Relaxed structures from a DFT study of the aqueous equilibrium [Ge(OH)5]⁻ + C3H6O3 ⇌ [Ge(C3H4O3)(OH)3]⁻ + 2 H2O; ligand, in any protonation state: L-lactate

They can include metastable forms and fragments. Learned potentials proposed many of the starting structures.

A dissolved species (3 C, 1 Ge, 7 H and 6 O atoms, charge -1, singlet), relaxed in B3LYP-D4 in a continuum of water:
17
pbc="F F F"
Ge -0.265 1.468 0.122
O 0.872 0.109 0.541
C 0.842 -1.058 -0.264
C 0.361 -2.265 0.54
C -0.046 -0.821 -1.491
O -0.663 0.313 -1.493
O -0.146 -1.667 -2.386
H 1.861 -1.25 -0.645
H -0.671 -2.108 0.892
H 0.392 -3.176 -0.074
H 1.014 -2.41 1.414
O 0.156 2.805 -1.013
O 0.249 2.493 1.561
O -2.017 1.274 0.534
H -0.001 2.528 -1.929
H 0.283 1.961 2.369
H -2.221 1.804 1.321

A dissolved species (3 C, 1 Ge, 9 H and 7 O atoms, charge -1, singlet), relaxed in B3LYP-D4 in a continuum of water:
20
pbc="F F F"
Ge -2.165 0.365 -0.347
O 2.989 -1.563 0.17
C 2.084 -0.587 0.674
C 2.665 0.817 0.529
C 0.732 -0.721 -0.034
O -0.183 0.078 0.357
O 0.609 -1.585 -0.927
H 1.894 -0.793 1.744
H 3.645 0.862 1.027
H 2.004 1.56 0.998
H 2.795 1.076 -0.534
O -3.868 0.818 -0.886
O -1.886 -0.851 -1.634
O -2.57 -0.237 1.31
O -1.628 2.074 -0.525
H 2.493 -2.073 -0.498
H -0.697 2.15 -0.262
H -4.39 0.028 -1.087
H -0.996 -1.264 -1.518
H -3.528 -0.154 1.445

A dissolved species (3 C, 1 Ge, 7 H and 6 O atoms, charge -1, singlet), relaxed in B3LYP-D4 in a continuum of water:
17
pbc="F F F"
Ge 0.595 1.37 0.034
O 0.464 -0.272 0.81
C -0.047 -1.343 0.034
C -1.291 -1.939 0.688
C -0.341 -0.862 -1.391
O -0.117 0.395 -1.588
O -0.759 -1.635 -2.259
H 0.733 -2.122 -0.056
H -1.049 -2.27 1.709
H -2.096 -1.188 0.741
H -1.651 -2.807 0.116
O 2.045 1.729 -0.988
O 1.152 2.188 1.586
O -0.797 2.509 -0.099
H 2.656 2.293 -0.488
H 1.844 1.67 2.022
H -1.34 2.286 -0.871

A dissolved species (3 C, 1 Ge, 7 H and 6 O atoms, charge -1, singlet), relaxed in B3LYP-D4 in a continuum of water:
17
pbc="F F F"
Ge -0.25 0.69 1.235
O -0.04 0.779 -0.572
C -0.333 -0.385 -1.327
C 0.923 -0.928 -2.006
C -0.975 -1.44 -0.42
O -1.401 -2.507 -0.872
O -1.02 -1.114 0.829
H -1.086 -0.128 -2.094
H 0.679 -1.797 -2.634
H 1.363 -0.149 -2.645
H 1.668 -1.23 -1.253
O -1.821 1.022 2.061
O 0.997 -0.192 2.208
O 0.376 2.41 1.497
H -1.825 1.933 2.396
H 1.581 0.452 2.639
H 1.162 2.584 0.958

A dissolved species with 12 outer waters (3 C, 1 Ge, 31 H and 18 O atoms, charge -1, singlet), relaxed in B3LYP-D4 in a continuum of water:
53
pbc="F F F"
Ge -0.282 0.044 0.159
O 0.503 -1.498 0.733
C 0.536 -2.622 -0.132
C -0.251 -3.787 0.463
C -0.013 -2.218 -1.499
O -0.487 -1.021 -1.553
O -0.003 -2.995 -2.463
H 1.587 -2.919 -0.285
H -1.309 -3.511 0.59
H -0.187 -4.669 -0.189
H 0.169 -4.049 1.445
O 0.683 1.279 -0.697
O -0.037 0.827 1.83
O -2.078 0.233 0.099
H 0.423 1.437 -1.645
H 0.042 0.143 2.527
H -2.371 0.841 0.807
O 0.777 -1.411 3.48
H 0.771 -1.659 2.53
H 1.639 -0.954 3.611
O -1.94 3.779 -2.118
H -1.721 4.053 -1.184
H -2.263 4.577 -2.563
O -0.034 2.059 -3.188
H -0.672 2.741 -2.877
H -0.607 1.347 -3.552
O 1.396 -5.351 -2.42
H 1.907 -5.344 -3.243
H 0.889 -4.501 -2.427
O 1.959 2.393 2.737
H 1.204 1.85 2.381
H 1.583 2.888 3.481
O -1.279 4.43 0.41
H -1.665 3.766 1.025
H -0.308 4.242 0.421
O -1.813 -0.032 -3.817
H -1.341 -0.529 -3.117
H -2.495 0.463 -3.302
O -3.407 1.398 -2.048
H -2.973 2.279 -2.095
H -2.957 0.957 -1.291
O 3.141 0.073 3.736
H 3.434 0.21 4.65
H 2.804 0.952 3.44
O 1.385 3.723 0.281
H 1.707 3.488 1.175
H 1.156 2.84 -0.103
O -2.219 2.386 2.06
H -2.613 2.487 2.939
H -1.377 1.879 2.19
O 3.017 -5.392 -0.175
H 2.458 -5.391 -0.989
H 3.53 -6.211 -0.23
